{"compound": "NaNpI₄", "space_group": "C2/m", "method": "r²SCAN+rVV10", "in-plane electron mass [m₀]": 8.5, "density of states effective mass for electrons [m₀]": 9.3, "electron effective density of states (Nc) at room temperature [per cm³]": 7.1e+20, "ΔE to next CB (same spin) [eV]": 0.01, "exchange splitting between the conduction band minima of the two spin channels [eV]": 0.71, "hole effective mass mp* [m₀]": 2.3}
{"compound": "Np₃O₈F₂", "space_group": "P1̄", "method": "r²SCAN+rVV10", "in-plane electron mass [m₀]": 6.8, "density of states effective mass for electrons [m₀]": 11, "electron effective density of states (Nc) at room temperature [per cm³]": 9.1e+20, "ΔE to next CB (same spin) [eV]": 0.00, "exchange splitting between the conduction band minima of the two spin channels [eV]": 0.29, "valence-band density-of-states effective mass [m₀]": 38}